Calculated properties

DFT (r2SCAN) gives Li₂Ga in Cmcm ([010] axis strained uniaxially by +1%) a lowest optical-branch frequency at the BZ center (negative for an imaginary mode) of 74.28 cm-1.

AM05 predicts that RbLi₂ScSb₂ in P3̄m1 (remark: doubtful) has a CBM effective mass of 0.73 mₑ.

optB88-vdW gives Ta₂NbC₂N in Cm a N(E) within ~0.4 eV of E_F of 0.608 states/eV per atom.

WC predicts that RuRhZnSn in F4̄3m has a calculated band gap of 0.00 eV.

DFT (r2SCAN) predicts that CaLaCoCu in Amm2 (constrained to the CaLaIrCu lattice) (remark: without LO-TO splitting) has a top zone-centre optical mode of 175 cm-1.

DFT (PBEsol) gives Mn₂CoSn₃ in Cmmm an E_f of -0.06 eV/atom.

DFT (r2SCAN) predicts that Rb₂PdHg₂Cl₈ in C2/m (shear strain of +0.75% between the [010] and [001] directions) has an average nearest-neighbor distance ⟨d_NN⟩ of 2.489 Å, a shortest center-to-vertex distance in the Rb coordination polyhedron of 3.371 Å and a maximum first-shell Rb–neighbour separation r_max of 3.675 Å.

HSE03 predicts that La3Zn2Sn in P4/mmm has a N(E) within ~0.2 eV of E_F of 0.761 states/eV per atom.

DFT (PBEsol) predicts that YCu2Al3 in P6/mmm has a calculated band gap of 0.00 eV.

M06-SX gives A-type Y2O3 in P-3m1 (+2.25% uniaxial strain along [1-100], other dimensions held) a calculated band gap of 6.01 eV. In experiments on unstrained Y2O3 (Ia-3), the band gap is 5.6 eV (approximate).

DFT (r2SCAN) predicts that brookite TiO₂ has a maximum first-shell O–neighbour separation r_max of 2.064 Å.

AM05 gives Ta4Mo5 in P-3m1 an E_f of -0.19 eV/atom.